First-principles data

Pt(MeCp)Me3 adsorbed on bare Ir(111), non-dissociative adsorption, θ = 0.98 nm⁻² by r2SCAN+rVV10 => net Bader charge on the adsorbate 0.09 e, work function change on adsorption -1.94 eV
HBr on Ru(0001)-(1×1)-H with H in fcc hollow sites, non-dissociative adsorption, θ = 0.99 nm⁻² by r2SCAN+rVV10 => net Bader charge on the adsorbate -0.04 e, work function change on adsorption 0.37 eV
CHCO on O-precovered Rh(111) (6.0 O/nm²), cell cross-section 1.01 nm^2 by rev-vdW-DF2 => net Bader charge on the adsorbate -0.20 e, work function change on adsorption 0.02 eV, highest harmonic wavenumber of the adsorbate 2984 cm-1
SiH$_{2}$ on the (110) surface of molybdenum by rev-vdW-DF2 => net Bader charge on the adsorbate -0.45 e, work function change on adsorption (one adsorbate per 1.12 nm²) -0.04 eV, highest harmonic wavenumber of the adsorbate 2112 cm-1
atomic Al adsorbed on Al/Ni-terminated NiAl(110) precovered with 6.4 O per nm², cell cross-section 0.94 nm^2 by rev-vdW-DF2 (remark: the search may have missed a lower arrangement of the layer) => net Bader charge on the adsorbate 1.21 e, work function change on adsorption -0.53 eV, highest harmonic wavenumber of the adsorbate 332 cm-1
CH$_{2}$F$_{2}$/TiN(100), clean surface, non-dissociative adsorption, θ = 0.86 nm⁻² by r2SCAN+rVV10 (remark: the program warned about an electronic state) => net Bader charge on the adsorbate -0.05 e, work function change on adsorption -0.55 eV
N$_{2}$H$_{4}$ on fluorinated monoclinic HfO$_{2}$($\bar{1}$11) with 18.3 F/nm², non-dissociative adsorption, θ = 0.76 nm⁻² by r2SCAN+rVV10 (remark: the surface is metastable, as it has a lower form; a bond of the surface opens) => net Bader charge on the adsorbate 0.19 e, vacuum level shift on adsorption -0.99 eV
SiF2N(CH3)2 adsorbed on Si-terminated CoSi2(111) by rev-vdW-DF2 => net Bader charge on the adsorbate -0.22 e, work function change on adsorption (one adsorbate per 1.12 nm²) -0.54 eV, highest harmonic wavenumber of the adsorbate 3057 cm-1
AlMe2Cl adsorbed on bare α-Al2O3(1-102), non-dissociative adsorption, θ = 0.82 nm⁻² by r2SCAN+rVV10 => net Bader charge on the adsorbate 0.05 e, vacuum level shift on adsorption 0.32 eV
freestanding monolayer h-BN with adsorbed Si$_{2}$Cl$_{6}$, non-dissociative adsorption, θ = 0.74 nm⁻² by r2SCAN+rVV10 => net Bader charge on the adsorbate -0.01 e, vacuum level shift on adsorption -0.01 eV
atomic Cl adsorbed on α-quartz SiO2(0001) with 9.7 F per nm², coverage 0.70 per nm² by r2SCAN+rVV10 => net Bader charge on the adsorbate 0.01 e, vacuum level shift on adsorption -0.02 eV, magnitude of the adsorbate's Hirshfeld spin moment 0.97 μB
SiH$_{4}$ adsorbed on the Si-terminated (111) face of C54-type TiSi$_{2}$ after preadsorption of 7.3 Cl atoms per nm², cell cross-section 1.36 nm^2 by rev-vdW-DF2 (remark: the surface itself rearranges; the layer rearranges into a lower form than its reference; may include a further rebuilding of the surface) => net Bader charge on the adsorbate 0.00 e, work function change on adsorption -0.05 eV, highest harmonic wavenumber of the adsorbate 2186 cm-1
chain-C6 adsorbed on Al/Sc-terminated Al3Sc(111), chain-C6: a chain of bare carbon atoms by rev-vdW-DF2 => net Bader charge on the adsorbate -3.95 e, work function change on adsorption (one adsorbate per 1.16 nm²) 0.27 eV, highest harmonic wavenumber of the adsorbate 1873 cm-1
CNH2 adsorbed on Si-terminated ZrSi2(021) (axes c < a < b) by rev-vdW-DF2 => net Bader charge on the adsorbate -1.23 e, work function change on adsorption (one adsorbate per 0.92 nm²) -0.66 eV, highest harmonic wavenumber of the adsorbate 3411 cm-1
SiMe2(NMe2)2 adsorbed on bare rutile TiO2(110), non-dissociative adsorption, θ = 0.87 nm⁻² by r2SCAN+rVV10 => net Bader charge on the adsorbate 0.18 e, vacuum level shift on adsorption -1.35 eV
NH2 adsorbed on Si(111), with one H on each top Si atom, coverage 0.87 per nm², intact by r2SCAN+rVV10 (remark: at best metastable, as a reacted form is lower in r2SCAN+rVV10; a bond of the surface opens; some Bader basins are ill defined) => net Bader charge on the adsorbate -0.79 e
CHF$_{3}$ on amorphous InGaZnO$_{4}$ with 6.9 OH/nm², non-dissociative adsorption, θ = 0.86 nm⁻² by r2SCAN+rVV10 (remark: one small patch, and a learned potential made the glass; the surface is metastable, as it has a lower form) => net Bader charge on the adsorbate -0.03 e, vacuum level shift on adsorption -0.07 eV
PhSH adsorbed on bare Cu(111), non-dissociative adsorption, θ = 1.14 nm⁻² by r2SCAN+rVV10 => net Bader charge on the adsorbate 0.05 e, work function change on adsorption -1.06 eV
BuNH2 adsorbed on bare RuO2(110), non-dissociative adsorption, θ = 0.85 nm⁻² by r2SCAN+rVV10 (remark: the slab's magnetism is unchecked; the slab's magnetism is probably much exaggerated) => net Bader charge on the adsorbate 0.28 e, work function change on adsorption -1.07 eV, magnitude of the adsorbate's Hirshfeld spin moment 0.00 μB
HCl on OH-terminated hexagonal La$_{2}$O$_{3}$(0001) with 10.0 OH per square nanometre, non-dissociative adsorption, θ = 0.83 nm⁻² by r2SCAN+rVV10 (remark: one of several forms of this termination; the surface is metastable, as it has a lower form; at best metastable, as a reacted form is lower in r2SCAN+rVV10) => net Bader charge on the adsorbate -0.01 e, vacuum level shift on adsorption -0.21 eV
dicobalt hexacarbonyl tert-butylacetylene adsorbed on Si0.5Ge0.5(100)-(2×1), with one H on each dimer atom, non-dissociative adsorption, θ = 0.41 nm⁻² by r2SCAN+rVV10 (remark: one random arrangement of the alloy) => net Bader charge on the adsorbate -0.05 e, vacuum level shift on adsorption -0.35 eV
Al(CH3)3 adsorbed on Al-terminated RuAl(100) precovered with 1.2 (EtCp) per nm², 1.61 nm² cell by rev-vdW-DF2 (remark: the search may have missed a lower arrangement of the layer) => net Bader charge on the adsorbate -0.33 e, work function change on adsorption 0.07 eV, highest harmonic wavenumber of the adsorbate 2998 cm-1
AlHF on Al/Co-terminated CoAl(110) by rev-vdW-DF2 => net Bader charge on the adsorbate 0.57 e, work function change on adsorption (one adsorbate per 0.91 nm²) 0.43 eV, highest harmonic wavenumber of the adsorbate 1771 cm-1
SiCl$_{2}$F/HfSi(210) (Si termination, lattice parameters b < c < a) by rev-vdW-DF2 => net Bader charge on the adsorbate -0.82 e, work function change on adsorption (one adsorbate per 1.07 nm²) 0.54 eV, highest harmonic wavenumber of the adsorbate 816 cm-1
atomic O adsorbed on hydroxylated β-Ga2O3(010), with 5.8 terminal OH and 5.8 bridging OH per nm², θ = 0.73 nm⁻² by r2SCAN+rVV10 (remark: at best metastable, as a reacted form is lower in r2SCAN+rVV10; a bond of the surface opens) => net Bader charge on the adsorbate -0.78 e, vacuum level shift on adsorption 0.15 eV, magnitude of the adsorbate's Hirshfeld spin moment 0.00 μB
SiHN(CH3)2 adsorbed on Si-terminated TiSi(210) (axes b < c < a) by rev-vdW-DF2 => net Bader charge on the adsorbate -0.33 e, work function change on adsorption (one adsorbate per 0.97 nm²) -0.58 eV, highest harmonic wavenumber of the adsorbate 3016 cm-1
AlMe3 adsorbed on amorphous Ta2O5 with 4.7 OH per nm², non-dissociative adsorption, θ = 0.79 nm⁻² by r2SCAN+rVV10 (remark: one small patch, and a learned potential made the glass; the surface is metastable, as it has a lower form) => net Bader charge on the adsorbate 0.08 e, vacuum level shift on adsorption 0.98 eV
CH2N(CH2)CHC adsorbed on Ni-terminated δ-Ni2Si(100) (axes b < a < c) by rev-vdW-DF2 => net Bader charge on the adsorbate -1.04 e, work function change on adsorption (one adsorbate per 1.05 nm²) -0.50 eV, highest harmonic wavenumber of the adsorbate 3062 cm-1
MeSH adsorbed on bare β-Mo2N(001), non-dissociative adsorption, θ = 0.69 nm⁻² by r2SCAN+rVV10 (remark: the surface is metastable, as it has a lower form; at best metastable, as a reacted form is lower in r2SCAN+rVV10) => net Bader charge on the adsorbate -0.04 e, work function change on adsorption -0.39 eV
CH$_{3}$C(CH)CH$_{3}$ adsorbate on Al$_{3}$Ti(110), Al-terminated by rev-vdW-DF2 => net Bader charge on the adsorbate -1.24 e, work function change on adsorption (one adsorbate per 1.4 nm²) -0.44 eV, highest harmonic wavenumber of the adsorbate 3000 cm-1
GeH$_{4}$ on the clean rutile SnO$_{2}$(110) surface, non-dissociative adsorption, θ = 0.78 nm⁻² by r2SCAN+rVV10 (remark: at best metastable, as a reacted form is lower in r2SCAN+rVV10) => net Bader charge on the adsorbate 0.12 e, vacuum level shift on adsorption -0.63 eV
adsorption structure of BCl$_{3}$ on bare, non-hydroxylated β-Si$_{3}$N$_{4}$(0001), non-dissociative adsorption, θ = 0.67 nm⁻² by r2SCAN+rVV10 (remark: the surface is metastable, as it has a lower form; at best metastable, as a reacted form is lower in r2SCAN+rVV10) => net Bader charge on the adsorbate 0.06 e, vacuum level shift on adsorption -0.60 eV